Simulation summary

HSE06 run on SrAg2Al2 (space group I4/mmm) finished: density of states within about 0.2 eV of the Fermi energy = 0.404 states/eV per atom
r²SCAN+rVV10+SOC run on WSTe (space group R3m) finished: electron effective mass = 0.59 mₑ
PBEsol run on NbW8, slab cut parallel to the (100) plane, ≈10 Å thick, W → Ta substitution at the outermost W sites finished: ⟨d_NN⟩ = 2.693 Å, vertical distance between the top and bottom atoms = 8.013 Å, substituent–host nearest-neighbor distance in the film = 2.638 Å
GAM run on InSiTe3 (space group P-31m), sheet, 1 layer finished: conduction band minimum below the vacuum level = 4.13 eV
r2SCAN run on ordered In0.6Ga0.4P(100) (space group I-4m2), t_film = 4.0 Å finished: ionization potential = 5.52 eV
r²SCAN+rVV10 run on Sc6CoAg2 (space group Amm2) finished: density of states within about 0.4 eV of the Fermi energy = 1.323 states/eV per atom
r2SCAN run on ScAl5N6 (space group P3m1), neutral N vacancy (site 2 of 6), 48-atom cell, from the pure elements finished: formation energy E_f = 4.41 eV
r²SCAN+rVV10 run on Sr2Ni2Sn2N(010) (space group C2/m), t_film = 6.2 Å finished: calculated energy band gap = 0.00 eV